Mg2CdZnO4 (space group P4/mmm) (-0.5% biaxial strain in the (100) plane) was studied in MACE-MPA-0 (machine-learned potential), where its lowest optical phonon at the zone centre (negative if imaginary) equals 103.5 cm⁻¹.
Within PBEsol, monoclinic lanthanum scandium aluminum oxide (LaScAl₂O₆) (space group P2₁/c) is found to have a lowest optical phonon at the zone centre (negative if imaginary) of -93.16 cm⁻¹.
Within PET-OMAD-S (machine-learned potential), trigonal Mg₆S₃Te₂Se (space group P31m) is found to have a lowest optical phonon at the zone centre (negative if imaginary) of 57.78 cm⁻¹.
trigonal Mo₄SSe₄Te₃ (space group P3m1) (+3% (0001) biaxial strain) was studied in PET-OMat-S+D3(BJ) (machine-learned potential), where its lowest optical phonon at the zone centre (negative if imaginary) equals 17.08 cm⁻¹.
cubic magnesium cadmium gallium oxide (MgCdGa₄O₈) (space group F4̄3m) was studied in GFN1-xTB (tight binding), where its lowest optical phonon at the zone centre (negative if imaginary) equals 66.74 cm⁻¹.
Within PBE, double perovskite strontium magnesium tungstate (space group I4/m) (at a pressure of 10 GPa) (remark: doubtful) is found to have a lowest optical phonon at the zone centre (negative if imaginary) of 44.18 cm⁻¹.
trigonal gallium aluminum nitride (Ga₃AlN₄) (space group P3m1) (-1.5% [0001] uniaxial strain) was studied in PBE, where its lowest optical phonon at the zone centre (negative if imaginary) equals 109.4 cm⁻¹, its mean electronic relative permittivity equals 5.494, its long-wavelength refractive index (mean over directions) equals 2.344 and its birefringence (extraordinary less ordinary index) equals 0.021.
Within SevenNet-l3i5 (machine-learned potential), ZrV3Si8 (space group Cm) is found to have a lowest optical phonon at the zone centre (negative if imaginary) of -39.05 cm⁻¹.
rhombohedral CdFeSeTe (space group R3m) was studied in PET-OMat-S (machine-learned potential) (remark: not the ground state), where its lowest optical phonon at the zone centre (negative if imaginary) equals 38.46 cm⁻¹.
tetragonal potassium copper hydride (KCuH₃) (space group I4/mcm) (-2.4% [110] uniaxial strain) was studied in r2SCAN (remark: doubtful: the cells may differ in a second way, such as a distortion that only some of them made, so their differences needn't come from the stated change), where its lowest optical phonon at the zone centre (negative if imaginary) equals 76.29 cm⁻¹.
monoclinic Al₃PAsSb (space group Cm) was studied in PET-OMat-S (machine-learned potential), where its lowest optical phonon at the zone centre (negative if imaginary) equals 77.32 cm⁻¹.
Within LDA, α-zirconium (space group P6₃/mmc) is found to have a lowest optical phonon at the zone centre (negative if imaginary) of 51.98 cm⁻¹.